Simulation summary

DFT-r2SCAN predicts that Sr16Nb7SbO24N8 (Amm2, orthorhombic) has a density of 5.35 g/cc, an energy relative to competing phases of 15 meV per atom and an atomisation energy per atom of 5.87 eV per atom.
r2SCAN+rVV10 gives the (13-3) surface plane of Zn3Te2Se (Cc, monoclinic) a γ_surf of 0.5 J/m^2.
r2SCAN+rVV10 gives the (01-15) surface plane of delafossite AgInO2 (R-3m, rhombohedral) a γ_surf of 1.2 J/m^2.
DFT-r2SCAN predicts that CsNi2As2 (C2/m) has a Wulff-averaged surface energy of 0.45 J/m^2, an area fraction of the dominant facet family in the Wulff shape of 28 %, an equilibrium morphology flatness of 1.51, an elongation of the Wulff shape of 1.18, a particle sphericity from the Wulff construction of 0.87 and a formation energy of a 5 nm nanoparticle of -0.385 eV per atom.
the study of adsorption in HSE06 (starting from r2SCAN's structures) gives the (001) surface plane of Ca4Au3Ga (Pmm2, orthorhombic) (remark: on one of two sides that nearly tie) a HSE06 adsorption energy of H of -0.257 eV and an atomic hydrogen adsorption energy minus CO adsorption energy with the HSE06 hybrid functional of 0.42 eV.
DFT-r2SCAN predicts that ordered HgGe0.5Si0.5P2 (I-4, tetragonal) has a modulus of rigidity (G) of 43 GPa and a modulus of elasticity of 109 GPa.
DFT-r2SCAN gives Cu2SnSeS2 (Cc) a bulk modulus of 70 GPa.
DFT-r2SCAN gives Cr4Re (I4/m, tetragonal) a bulk modulus of 172 GPa.
DFT-HSE06 predicts that CdZn3Se4 (P-43m) has a V/N of 25 Å3/atom.
r2SCAN+rVV10 gives K2SnSe3 (Cmce) a density of 4.09 g/cc, an energy relative to competing phases of -9 meV per atom and an atomisation energy per atom of 3.29 eV per atom. When K2SnSe3 (triclinic, P-1) is measured, the density is 3.53 g/cm³ (single crystal, calculated from X-ray cell).
DFT-r2SCAN predicts that FeSi2 (P4/mmm) has a density of 5.06 g/cc, an energy relative to competing phases of 71 meV per atom, an atomisation energy per atom of 4.88 eV per atom and a density of states at the Fermi energy of 0.30 per eV per atom. As measured, it has a density of 4.99 g/cm³ (ferdisilicite (tetragonal)).
RPBE predicts that the (131) surface plane of YTh5 (Cmmm, orthorhombic) (remark: on (131), nearest to Y) has a RPBE activation energy for CO2 dissociation from the gas phase of 0.038 eV.
r2SCAN+U gives CaFeO(AsO4) (C2/c, monoclinic) a V/N of 12 Å3/atom.
G0W0 with spin-orbit coupling gives TlNbO4 (P2/c, monoclinic) a calculated band gap of 3.5 eV.
DFT-r2SCAN gives the (01-11) surface plane of Ce2ZrO6 (P-3m1, trigonal) a γ_surf of 0.8 J/m^2.
r2SCAN+U predicts that CrSnAsO6 (P312, trigonal) (element: O) has a formation energy of a surface O vacancy of 0.95 eV.
r2SCAN+rVV10 gives PbMgCdO4 (Imma) a modulus of rigidity (G) of 45 GPa and a modulus of elasticity of 120 GPa.
DFT-r2SCAN predicts that Fe7Co24Pd (Pm-3m, cubic) has a maximum local magnetic moment of 2.94 Bohr magnetons, a μ_0M of 2.06 T, an abs((N_↑ − N_↓)/(N_↑ + N_↓)) at E_F of 63 % and an energetic preference for ferromagnetism over the lowest-lying alternative ordering of 150 meV per magnetic atom.
r2SCAN+rVV10 predicts that the (100) surface of Ag2CdSnSe2S2 (C2) (remark: may be polar) has a γ_surf of 0.9 J/m^2.
DFT-HSE06 predicts that Hf2InN (P63/mmc, hexagonal) has an E_f of -1.1 eV per atom.
r2SCAN+rVV10 predicts that Pb3TiO6 (Cmc21) has a calculated band gap of 1.4 eV.
DFT-HSE06 predicts that Mg2Si5N8 (P21) has a calculated E_g^dir of 4.02 eV.
DFT-r2SCAN predicts that ZnIn2SnP4 (I-42m, tetragonal) has a magnetization M of 0.0 Bohr magnetons per atom.
the study of a defect in HSE06 (with r2SCAN's lattice and size correction) predicts that As at the Ge position (As_Ge) in Ca2Ge7O16 (P-4b2, tetragonal) has a depth of the defect donor level from the conduction band edge (HSE06 hybrid functional) of 1.18 eV, a defect acceptor ionization energy E_A − E_V calculated with HSE06 of 3.92 eV and a HSE06-calculated depth ΔE of the deepest defect level from the closer of E_c and E_v of 1.18 eV.